DFT results

Compound & Case & Method & Remark & ²H quadrupole coupling C_Q (eQV_zz/h) [MHz] & Quadrupolar asymmetry \\
\hline
amorphous indium-gallium oxide (1:1 In:Ga) & H atom (of a hydroxyl; nearest O at 1.011 and 1.62 Å; its O has Ga at 2.13 Å (which has 5 O), In at 2.24 Å (5 O), In at 2.36 Å (6 O), In at 2.57 Å (6 O)) at interstitial H (charge -1; as a hydroxyl; nearest metals Ga at 2.5 Å, In at 2.6 Å, In at 2.8 Å, In at 2.9 Å and In at 3.0 Å) & r2SCAN & such values missed their lab check, which had only other elements; a learned potential made the glass; metals trap two of the electrons, and in HSE06 such forms are almost never as stable as charge +1; includes a lasting rearrangement of the glass & 0.170 & 0.07 \\
a-In–Ga–Zn–O with cation ratio In:Ga:Zn = 1:4:1 & H atom (neighbours Ga at 1.67 Å (which has 4 O), Ga at 1.90 Å (4 O); nearest O at 2.42 and 2.44 Å) at an O vacancy holding one H (charge -1; as H on metal; the missing O was bonded to 3 Ga; nearest metals Ga at 1.8 Å, Ga at 2.0 Å, Ga at 2.3 Å, In at 2.8 Å and Ga at 2.9 Å) & LAK on r2SCAN geometries & such values missed their lab check, which had only other elements; a learned potential made the glass; metals trap two of the electrons, and in HSE06 such forms are almost never as stable as charge +1; includes a lasting rearrangement of the glass & 0.077 & 0.14 \\